hybrid DFT (HSE06) gives P on C's site next to interstitial C in 4H-SiC (space group P63mc) (on the quasi-cubic site of C, net spin 1 μB at charge +2 and 0 μB at charge +1, in a metastable form at charge +1) (remark: the pair isn't bound at some charges) a double donor level (+/2+) above Ev of 1.18 eV and a double donor level (+/2+) below Ec of 1.96 eV.